First-principles data

compound  symmetry  functional  mean atomic volume [A^3/atom]
Mg4Zn2S3Te3  Cm  r2SCAN  26.5
Sr2SbVO6  Amm2  PET-OMat-S (machine-learned potential)  16.2
WMoS2Se2  Pm  PBE+D3(BJ)  18.5
PbCdSnSe3  Cm  PET-OMat-S (machine-learned potential)  27.3